DFT results

| crystal | symmetry | case | functional | remark | result |
|---|---|---|---|---|---|
| Bi2AlGa | R3m | - | N12 | - | electronic DOS in a window of about ±0.2 eV centered on the Fermi energy 0.058 states/eV per atom |
| WTa2ZrC4(11-20) | R3m | 6.3 Å film | HSE | - | electronic DOS in a window of about ±0.2 eV centered on the Fermi energy 0.308 states/eV per atom |
| GaSc(100) | Cmcm | 15.8 Å film | GGA-PBEsol | - | electronic DOS in a window of about ±0.2 eV centered on the Fermi energy 0.945 states/eV per atom |
| SnZnSc(001) | Pnma | 12.3 Å film | LDA | - | electronic DOS in a window of about ±0.2 eV centered on the Fermi energy 0.577 states/eV per atom |
| Al2Fe3B2(100) | Cmmm | 5.8 Å film | HSE12 | - | electronic DOS in a window of about ±0.2 eV centered on the Fermi energy 0.209 states/eV per atom; degree of spin polarisation around EF 8.38 %; maximum local spin moment 2.867 Bohr magnetons |
| Ba2O | P4/nmm | (100) surface, 10.1 Å film | GGA-PBEsol | doubtful | electronic DOS in a window of about ±0.2 eV centered on the Fermi energy 0.829 states/eV per atom |
| RhPt2Ni2Al5 | - | (110) film, about 8 Å thick (on the ordered crystal's own axes), with Co for the outermost Pt | r²SCAN | - | electronic DOS in a window of about ±0.2 eV centered on the Fermi energy 0.368 states/eV per atom; degree of spin polarisation around EF 8.68 %; maximum local spin moment 1.509 Bohr magnetons |
| Cu2Au3(110) | I4/mmm | 6.0 Å film | HSE | - | electronic DOS in a window of about ±0.2 eV centered on the Fermi energy 0.248 states/eV per atom |